Calculated properties

A15 Nb3Pt [Pm-3n], (110) surface, ending in Nb over Pt by r2SCAN → vacuum work function 3.70 eV
rhombohedral K4HgAs2 [R-3m, rhombohedral], (0001) slab, K termination above As by r2SCAN+rVV10 → surface energy 0.22 J m⁻²
monoclinic Nd2GeO5 [P21/c, monoclinic] by r2SCAN → mean atomic volume 14.5 Å3/atom
monoclinic Rb2Gd4Cu4S9 [C2/m, monoclinic], (001) slab, Cu termination above S by r2SCAN → occupied surface-state level above the bulk VBM 0.34 eV, half the trace of the surface stress tensor (tensile positive) 1.0 N/m
monoclinic Cu2Ga2TeSe3 [C2, monoclinic], (11-1) slab, CuGaTeSe termination above Cu, from the bulk band edges by r2SCAN → ionisation energy 4.90 eV
Ta4Rh5Sb5 [I-4], (120) surface, ending in Ta4Rh5Sb5 over Ta4Rh5Sb5, from the bulk band edges by HSE06 → ionisation energy 5.00 eV
monoclinic Sc3RuC4 [C2/m, monoclinic], (001) slab, Sc termination above Sc, 2 C and Ru and, on the other side, Sc termination above 2 C and Ru by r2SCAN → average surface formation energy 2.20 J m⁻², mean tensile surface stress τ (in-plane average) 1.4 N/m
LiBa2GaS4 [P21/m], (10-1) surface, ending in Li over Ba by r2SCAN+rVV10 → perpendicular relaxation of the outermost lithium atoms away from the slab's central plane -0.44 Å